Simulation summary

With hybrid DFT (HSE06), we obtain for Sb in Pm-3m (r2SCAN structure) (remark: without dispersion, so weakly bound layers or chains may lie too far apart; the lattice has imaginary phonons at 295 K in one or more functionals) a mean Fermi velocity of 18.2 ×10⁵ m/s.

Calculations on AuCu3-type YSn3 (r2SCAN-optimized geometry) with DFT (r2SCAN) yield a mean Fermi velocity of 10.9 ×10⁵ m/s.